DFT results

With r2SCAN+rVV10, we obtain for C6H10CdCl4N2 (space group P21/c) an average atomic basin volume of nitrogen from Bader analysis of 13.3 Å3, an average atomic basin volume of hydrogen from Bader analysis of 4.1 Å3, an average atomic basin volume of cadmium from Bader analysis of 15.6 Å3, an average atomic basin volume of carbon from Bader analysis of 10.9 Å3 and an average atomic basin volume of chlorine from Bader analysis of 31.2 Å3.

With r2SCAN, we obtain for ZrScSr2O6 (space group P2_1/c) an average atomic basin volume of strontium from Bader analysis of 16.6 Å3, an average atomic basin volume of scandium from Bader analysis of 8.1 Å3, an average atomic basin volume of zirconium from Bader analysis of 9.8 Å3 and an average atomic basin volume of oxygen from Bader analysis of 14.5 Å3.

With r2SCAN, we obtain for Ga4Ni5Ca2 (space group Fmmm) an average atomic basin volume of calcium from Bader analysis of 13.6 Å3, an average atomic basin volume of nickel from Bader analysis of 16.5 Å3 and an average atomic basin volume of gallium from Bader analysis of 16.5 Å3.

Calculations on MnCuNaCl5 (space group C2/c) with r2SCAN+U+rVV10 yield an average atomic basin volume of sodium from Bader analysis of 9.5 Å3, an average atomic basin volume of copper from Bader analysis of 13.9 Å3, an average atomic basin volume of manganese from Bader analysis of 14.1 Å3 and an average atomic basin volume of chlorine from Bader analysis of 31.6 Å3.

With r2SCAN, we obtain for CdRh2Sr2 (space group Immm) an average atomic basin volume of strontium from Bader analysis of 19.6 Å3, an average atomic basin volume of rhodium from Bader analysis of 27.9 Å3 and an average atomic basin volume of cadmium from Bader analysis of 25.2 Å3.

Calculations on V5CuO12 (space group C2) with r2SCAN+U yield an average atomic basin volume of copper from Bader analysis of 10.4 Å3, an average atomic basin volume of vanadium from Bader analysis of 7.6 Å3 and an average atomic basin volume of oxygen from Bader analysis of 15.5 Å3.

Calculations on Zn2Ag3Cu3 (space group Amm2) with r2SCAN yield an average atomic basin volume of copper from Bader analysis of 13.2 Å3, an average atomic basin volume of silver from Bader analysis of 16.4 Å3 and an average atomic basin volume of zinc from Bader analysis of 12.8 Å3.

With r2SCAN, we obtain for Ta2WMn (space group Fm-3m) an average atomic basin volume of tantalum from Bader analysis of 14.8 Å3, an average atomic basin volume of tungsten from Bader analysis of 19.4 Å3 and an average atomic basin volume of manganese from Bader analysis of 13.5 Å3.